reaction of SiH3N(CH3)2 with CH3C(O)OH to form SiH3OC(CH3)(O) and HN(CH3)2 in the gas phase / r²SCAN-D4//ωB97X-D3(BJ) (remark: the same calculation in ωB97M-V missed its lab check on activation energies; the saddle lies below the separated products) / activation enthalpy at 298 K (from separated reactants, singlet path): -37.7 kJ/mol
H3PO4-aided aqueous hydrolysis of Si-O in Si(CF3)(OH)2-OSiH3, a cluster model of a low-κ film or a silane monolayer, 3 further explicit waters, etchant at 1 mol/L, associative path / PBE0-D3(BJ)/SMD//B3LYP-D4 (remark: this method missed its lab check) / Gibbs energy of the third intermediate relative to the separated reactants (adduct, 25 °C): 49.4 kJ/mol / Gibbs energy of the fourth transition state relative to the separated reactants (Si-O breaks, 25 °C): 50.1 kJ/mol / Gibbs energy of the product complex relative to the separated reactants (25 °C): 20.3 kJ/mol